crystal  case  functional  computed direct band gap [eV]
AlSe  sheet, on the lattice of GaSe  DFT-PBEsol  2.561